DFT results

Crystal  Symmetry  Method  Remark  Result
monoclinic CaDy3CrMn3B16  Pm, No. 6  r2SCAN meta-GGA  4f moments left out  highest magnetic moment on any atom 2.23 μB; FM stabilisation energy against the most favourable competing order -64 meV per magnetic atom
orthorhombic TiNbO4  P21212, No. 18  r2SCAN+U  the magnetic order is undecided  highest magnetic moment on any atom 0.66 μB; magnetisation μ0M 0.00 T; FM stabilisation energy against the most favourable competing order -0.7 meV per magnetic atom
monoclinic Tm3Ni2TaO9  P21/c, No. 14  r2SCAN+U  4f moments left out  highest magnetic moment on any atom 1.69 μB; magnetisation μ0M 0.00 T; FM stabilisation energy against the most favourable competing order -34 meV per magnetic atom
trigonal Fe4CoRh  P3m1, No. 156  r2SCAN meta-GGA  -  highest magnetic moment on any atom 3.11 μB; magnetisation μ0M 2.26 T; spin polarization ratio at the Fermi energy (absolute value) 8 %; FM stabilisation energy against the most favourable competing order 150 meV per magnetic atom
tetragonal Ag4Mn3O8  P41212, No. 92  r2SCAN+U  -  highest magnetic moment on any atom 2.66 μB; magnetisation μ0M 0.59 T; FM stabilisation energy against the most favourable competing order 9 meV per magnetic atom
tetragonal Cu3BSe4  I-42m, No. 121  HSE06 hybrid DFT  -  highest magnetic moment on any atom 0.10 μB; magnetisation μ0M 0.03 T
Sr2HgTaO6  P-1  r2SCAN+D3  the magnetic order is undecided  highest magnetic moment on any atom 0.19 μB; magnetisation μ0M 0.07 T; spin polarization ratio at the Fermi energy (absolute value) 36 %; FM stabilisation energy against the most favourable competing order 0.0 meV per magnetic atom
orthorhombic Er5Hg2Te2  Cmce, No. 64  r2SCAN+rVV10  4f moments left out  highest magnetic moment on any atom 0.07 μB; magnetisation μ0M 0.04 T; spin polarization ratio at the Fermi energy (absolute value) 54 %; FM stabilisation energy against the most favourable competing order 5 meV per magnetic atom
tetragonal MnGeP2 (manganese germanium phosphide)  I-42d, No. 122  r2SCAN meta-GGA  -  highest magnetic moment on any atom 3.92 μB; magnetisation μ0M 0.00 T; FM stabilisation energy against the most favourable competing order -195 meV per magnetic atom
orthorhombic LaMnGeO5  Pbam, No. 55  r2SCAN+U  -  highest magnetic moment on any atom 3.30 μB; magnetisation μ0M 0.00 T; FM stabilisation energy against the most favourable competing order -51.2 meV per magnetic atom
triclinic K2Cu3(SeO3)4  P-1, No. 2  r2SCAN+U  the magnetic order is undecided  highest magnetic moment on any atom 0.70 μB; magnetisation μ0M 0.03 T; FM stabilisation energy against the most favourable competing order -7 meV per magnetic atom
Mn4Co8ZnGaSn2  P4/mmm  r2SCAN meta-GGA  -  highest magnetic moment on any atom 3.40 μB; magnetisation μ0M 1.24 T; spin polarization ratio at the Fermi energy (absolute value) 27 %; FM stabilisation energy against the most favourable competing order 37 meV per magnetic atom